Formula  Space group  Case  Functional  Result
rhombohedral LiLa₂FeO₆  R-3, rhombohedral  under biaxial strain of +2.4% in the (0001) plane  r2SCAN  a 5.581 angstrom; c lattice constant 12.89 angstrom; crystallographic density Dx 6.253 g/cm³; mean distance to the closest neighbouring atom 2.000 angstrom; smallest first-neighbour distance of oxygen 1.859 angstrom; longest O bond length in the first coordination shell 2.073 angstrom
rhombohedral Ti₄VN₅  R-3m, rhombohedral  under biaxial strain of +1.5% in the (11-20) plane  MACE-MPA-0 (machine-learned potential)  elastic strain energy 5.818 meV/atom; average in-plane normal stress (+ tensile, − compressive) 6.524 GPa